Simulation summary

PET-OMAD-S (machine-learned potential) run on Hg3 S4 Sb1 (space group P-43m) (remark: without LO-TO splitting) finished: highest-frequency Γ mode without LO–TO splitting = 220 cm^-1
HSE run on Be3 Se1 Te3 Zn1 (space group Pm), ε_biax = -2% in the (100) plane finished: computed direct band gap = 2.132 eV, elastic strain energy = 8.175 meV/atom, half-trace of the in-plane stress tensor (compression negative) = -2.992 GPa
r²SCAN run on Li3ScAs2 (space group P-3m1), on the lattice of Li3GdAs2 (remark: without LO-TO splitting) finished: highest-frequency Γ mode without LO–TO splitting = 426 cm^-1
r²SCAN run on GaPbO3 (space group P-31m) finished: cell volume per atom = 15.9 Å3/atom
GGA-PBEsol run on Cr2 Nb1 (space group Fd-3m), same cell size and shape as VCr₂ finished: lowest optical phonon frequency at Γ (imaginary shown as negative) = 227.2 cm^-1
GGA-PBEsol run on Pb1 Sn1 Te2 (space group R3m), +1.2% [1-100] uniaxial strain finished: elastic strain energy = 0.567 meV/atom, uniaxial stress σ (positive in tension) = 0.461 GPa
GGA-PBEsol run on Ca1 S2 Sr1 (space group R-3m) (remark: without LO-TO splitting) finished: highest-frequency Γ mode without LO–TO splitting = 254 cm^-1
rVV10 run on Nb1 S5 Se5 Ti4 (space group P3m1) finished: B_0 = 41 GPa
MACE-MPA-0 (machine-learned potential) run on Ba2 Cu1 S3 (space group Immm) finished: lowest optical phonon frequency at Γ (imaginary shown as negative) = 44.65 cm^-1
SOGGA11 run on Al1 Cu1 F6 (space group R-3) finished: largest local spin magnetic moment μ_spin = 1.074 μB
r²SCAN run on Br2 Cl4 Rb2 Ti1 (space group I4/mmm) finished: cell volume per atom = 29.6 Å3/atom
r²SCAN run on Ca1 Hf1 Na2 Te4 (space group P2/m), ε_biax = -0.8% in the (001) plane finished: computed band gap = 0.50 eV